DFT results

At the r2SCAN+rVV10//rev-vdW-DF2 level, the reaction iPr-amd* → CH3CH(CH2)NC(CH3)NCH(CH3)CH3* + H* on Al/Co-terminated CoAl(110) (iPr-amd: N,N'-diisopropylacetamidinate) (remark: the same calculation in rev-vdW-DF2 missed its lab check; the program warned about an electronic state; the slab's lower magnetic state isn't used) shows a transition-state energy relative to the adsorbed reactant of 0.28 eV.
According to PBE0-D3(BJ), the gas-phase reaction Zr(NEtMe)4 + HF → ZrF(NEtMe)3 + HNEtMe has an absolute wavenumber of the transition state's imaginary normal mode of 102 cm^-1, a d(F-H) of the breaking bond in the transition state of 1.046 angstrom, a d(Zr-N) of the breaking bond in the transition state of 2.184 angstrom, a forming N-H bond length in the transition state of 1.409 angstrom and a forming Zr-F bond length in the transition state of 3.066 angstrom.
According to PBE0-D3(BJ)//ωB97X-D3(BJ), the gas-phase dissociative electron attachment e⁻ + SnMe(OMe)2 → SnMe(OMe)⁻ + OCH3 (remark: not checked against measurements) has a thermochemical reaction threshold ΔE(0 K) of 1.02 eV.
According to r2SCAN+rVV10, W(NtBu)2(NMe2)2 adsorbed on amorphous HfO2 with 6.7 OH per nm² (0.42 intact molecules per nm²) (remark: one small patch, and a learned potential made the glass; at best metastable, as a reacted form is lower in r2SCAN+rVV10) has an adsorbate charge state from Bader charge analysis (net charge, electron gain negative) of 0.07 e and a vacuum level shift upon adsorption of -0.38 eV.
At the r2SCAN+rVV10 level, wurtzite AlN with Mg replacing Al at the 180° domain wall on (21-30) (IDB* kinked at intervals of 2½ cells, wall step carried by those kinks, -2% equibiaxial strain normal to P, charge -1, areal defect density on the wall of 1 per 81 Å²) shows a shortest magnesium bond at the most stable domain-wall position of 1.99 angstrom, a QB(Mg), lowest-energy site at the wall of 1.69 e, a shortest bond length of Mg in the energetically favored domain of 1.99 angstrom and a QTAIM (Bader) net charge of Mg in its favored domain of 1.69 e.
At the B2GP-PLYP-D3(BJ)//ωB97X-D3(BJ) level, the gas-phase dissociative electron attachment e⁻ + GaMe3(OMe2) → GaMe2(OMe2) + CH3⁻ (remark: not checked against measurements) shows a thermochemical reaction threshold ΔE(0 K) of 3.34 eV.
At the scalar-relativistic LDA level, a neutral Sc atom interacting with a neutral Zn atom in vacuum (lowest electronic state obtained, classical binary collision, repulsive part of the potential only, energy in the centre-of-mass frame) (remark: not checked against measurements) shows an elastic momentum-transfer cross section Qm at 100 eV of 3.41 Å², an elastic momentum-transfer cross section Qm at 300 eV of 2.01 Å², an elastic momentum-transfer cross section Qm at 1000 eV of 1.04 Å² and an elastic momentum-transfer cross section Qm at 3000 eV of 0.531 Å².
According to scalar-relativistic ωB97M-V, a neutral He atom interacting with a neutral Os atom in vacuum (lowest electronic state found, relative to the separated-atom limit) (remark: not checked against measurements; lacks spin-orbit coupling, which matters here) has a two-body interaction energy at 0.6 Å separation of 141.5 eV, a two-body interaction energy at 0.7 Å separation of 82.17 eV, a two-body interaction energy at 0.8 Å separation of 49.03 eV, a two-body interaction energy at 0.9 Å separation of 29.53 eV, a two-body interaction energy at 1 Å separation of 17.77 eV and a two-body interaction energy at 1.1 Å separation of 10.65 eV.
At the HSE06+D3(BJ)//r2SCAN+rVV10 level, a 2-atom Co cluster on Si(111), with one H on each top Si atom (lowest form found, including any reaction with the surface) (remark: the same calculation in r2SCAN+rVV10 missed its lab check; an atom lies within the surface; includes the cost of raising sunken adatoms to the surface; it reacts with the surface, and a lower structure may well be missing) shows a per-atom dissociation energy of the supported cluster into isolated adatoms of -0.30 eV.
At the optB88-vdW//r2SCAN+rVV10 level, the reaction Ru(dmbd)(CO)3 → Ru(dmbd)(CO)2* + CO (Ru(dmbd)(CO)3 = tricarbonyl(2,3-dimethylbutadiene)ruthenium) at a full inhibitor layer of butylphosphonic acid (bound by BuPO3H2 + OH* → PC4H10O3* + H2O; 3.4 per nm²), less one molecule per cell, on amorphous SiO₂ surface with an OH density of 4.1 nm⁻² (1.45 nm² supercell) (remark: not checked against measurements; from a constrained structure, not a true saddle; one patch of a glass that a learned potential made; the constraint may raise the top; the slab has a lower form; the true top may be higher) shows an apparent activation energy relative to the separated reactants of 1.79 eV and a reaction barrier from the adsorbed state of 2.95 eV.
At the r²SCAN level, one additional N atom incorporated in an amorphous W₂N matrix (zero-point energy omitted, average of the model structures) (remark: not checked against measurements; the glass itself settled at a site, which makes this unsure; a learned potential made the glass) shows a solution energy per atom at the most stable site relative to N₂ gas of -1.40 eV.
According to r2SCAN-D4/SMD//B3LYP-D4, the aqueous cleavage of the Si-N bond of Si(OSi(OH)3)(OH)2-NHSiH3 (a cluster model of nitride with silica on it) by F⁻ (3 additional explicit water molecules, 1 M etchant, associative mechanism) (remark: this method missed its lab check) has a ΔG of the reactant complex vs. separated reactants (25 °C) of -11.4 kJ/mol, a ΔG of TS1 for Si-F bond formation at 25 °C with respect to the separate reactants of 20.4 kJ/mol, a ΔG for forming the first intermediate, an adduct, from the separate reactants at 25 °C of 9.3 kJ/mol, a Gibbs free energy change from the isolated reactants to the second transition state (involving 2 H transfers) at 25 °C of 33.9 kJ/mol, a Gibbs free energy of the second intermediate (adduct) relative to the separated reactants at 25 °C of 14.3 kJ/mol and a free energy of the third transition state (Si-N bond breaking) with respect to the isolated reactants at 25 °C of 21.0 kJ/mol.
At the rev-vdW-DF2 level, the reaction CH3N* → CH2N* + H* on Si-terminated C54-TiSi2(111) (remark: not checked against measurements) shows an energy change of the surface reaction, each species adsorbed on its own of 0.61 eV.
According to r2SCAN+rVV10//rev-vdW-DF2, CHCHC(ads) on nitrogen-terminated ε-TaN(10-11) (remark: the same calculation in rev-vdW-DF2 missed its lab check) has a formation energy (reference species: CH₄(g), H₂(g)) of 2.98 eV.
According to r2SCAN+rVV10//rev-vdW-DF2, the SiH₂Br₂ adsorbate on Mo(321) (remark: the same calculation in rev-vdW-DF2 missed its lab check; some starts fell apart, so it may be short-lived) has an adsorption energy E_ads (negative = bound) of -1.14 eV and a formation energy w.r.t. HBr(g) + SiH₄(g) + H₂(g) of -2.74 eV.
According to PBEsol ΔSCF on r2SCAN+rVV10 geometries, an F atom (bonded to 2 W of the surface; one of 2 alike) of reacted F2 (split into 2 × F (on W)) on clean (110) surface of tungsten (0.88 nm⁻² coverage) (remark: its lab check passed, but had no case like this; other products may be lower) has a F 1s core-level binding energy relative to EF (calibrated against one experimental peak) of 684.49 eV.